{"compound": "monoclinic Zn6Ag3Au2", "space_group": "C2/m", "system": "(100) slab, 12.5 Å film", "method": "GAM", "density of states within about 0.2 eV of the Fermi energy [states/eV per atom]": 0.287}
{"compound": "orthorhombic Ir2LaSrGe4", "space_group": "Amm2", "system": "(010) slab, 4.4 Å film", "method": "optB88-vdW", "remark": "doubtful: it includes the strain energy of another functional's geometry", "E_surf [J m⁻²]": 1.11}